Calculated properties

CdLiCsO2 in P-1, (010)-oriented surface, 5.6 Å thick layer; r²SCAN+D4; electron affinity χ: 1.9 eV
TiMnF6 in Fm-3m, (001)-oriented surface, 4.0 Å thick layer; DFT-PBEsol; electron affinity χ: 5.2 eV
AcOBr in P4/nmm, (101)-oriented surface, 11.1 Å thick layer; DFT (LDA); electron affinity χ: 1.5 eV
ordered Mg0.4Cd0.6Te in Imm2, (100)-oriented surface, 6.9 Å thick layer; HISS; electron affinity χ: 3.2 eV
TeAsCl, sheet; hybrid DFT (HSE06) (remark: doubtful); electron affinity χ: 5.0 eV
Pt3S2Se4, atomically thin sheet; AM05; electron affinity χ: 4.4 eV
MoCu2Se4 in I-42m, atomically thin sheet, 4 monolayers; hybrid DFT (HSE06); electron affinity χ: 4.2 eV
SnPbS2 in C2/m, (010)-oriented surface, 4.1 Å thick layer; DFT-PBEsol; electron affinity χ: 3.3 eV
Ca4MgTe5 in R-3m, (11-20) surface, 4.4 Å film; hybrid DFT (HSE06); electron affinity χ: 2.4 eV
Hf2ZrSn2S10 in Cm, sheet, 2 layers; r²SCAN+D3(BJ); electron affinity χ: 5.8 eV
ScTe4, (100) film, about 13 Å thick; HSE12s+SOC (remark: doubtful: this k-mesh is coarse for a metal); electron affinity χ: 4.8 eV
AuHfN in R-3m, (11-20)-oriented surface, 10.5 Å thick layer; vdW-DF-C09; electron affinity χ: 3.9 eV
Sn4GeS5Se5 in Cm, sheet, 2 layers; r²SCAN+rVV10 (remark: doubtful); electron affinity χ: 5.8 eV
ScSbSe2Te in Cm, sheet, 2 layers; r²SCAN+D3(BJ) (remark: doubtful); electron affinity χ: 4.5 eV
P2WO8 in P-3m1, sheet, 2 layers; r²SCAN+rVV10; electron affinity χ: 8.1 eV
FrTlCl3 in Fm-3m, (110) surface, 15.6 Å film; DFT-PBEsol; electron affinity χ: 4.9 eV